| formula | case | method | remark | harmonic frequency [cm^-1] |
|---|---|---|---|---|
| amorphous SiO₂ surface model (OH coverage = 4.1 nm⁻²) | band of the symmetric Si-Cl stretch of Cl bonded to Si (mixed with the skeletal bend at Si bonded to two Cl, O and Si; Si-Si stretch of Si bonded to three Cl and Si; the lower in wavenumber of 2 such; one mode per cell) at the reacting site after the step O-H* + Si2Cl6 → O-Si(SiCl3)Cl2* + HCl (SiCl3 = trichlorosilyl), 1.5 nm² surface cell | DFT (PBEsol) | such values missed their lab check in r2SCAN+rVV10; one small patch, and a learned potential made the glass; the product may have lower forms; less sure, as it couples to atoms that were held | 368 |